Simulation summary

actinium indium oxide (AcInO3) (space group Pnma) by HSE06 -> calculated E_g (direct) 3.96 eV, crystal density 8.84 g/cm^3
Mg2Cu7Ag3 intermetallic (space group R-3m) by r²SCAN -> atomic volume 14.8 Å^3/atom